Computed values

BaMnP2O7 [P-1] by EV93 => largest single-site spin moment (m_max) 4.543 μB
AcSCl [F-43m] by HSE06 => calculated widest band gap in the vicinity of the Fermi level 4.774 eV, calculated electronic gap between occupied and empty levels 4.774 eV
CuClI [C2/m] by MACE-MPA-0 (machine-learned potential) (remark: doubtful: it includes the strain energy of another functional's geometry) => ΔHf -0.44 eV per atom
ordered ZnS0.375Se0.375Te0.25 [P3m1], neutral Zn vacancy defect (site 4 of 8), 48-atom cell, from the pure elements by LDA (remark: doubtful: it includes the strain energy of another functional's geometry) => E_f 2.94 eV
CrWB2 [I41md] by PBEsol+DMFT => max. long-lived d moment (PM state) 0.272 μB, largest instantaneous d-shell magnetic moment 1.895 μB, quasiparticle mass renormalisation 1.206
Ag2HgSiS3Se [Cm], (010) surface, 11.8 Å film by WC => calculated lowest direct band-gap energy E_dir 1.091 eV
TiSi2-type RuAl2, Mn at the Ru position, 25% Mn by PBEsol (remark: doubtful: the moment doesn't fit the electron count, so bands are partly filled on this k-mesh) => total spin magnetic moment of the cell 0.826 μB, largest single-site spin moment (m_max) 0.910 μB
(10-10) MoCo2 surface [P63/mmc], 8.0 Å film by EAM (force field) => surface energy per unit area 2.21 J m⁻²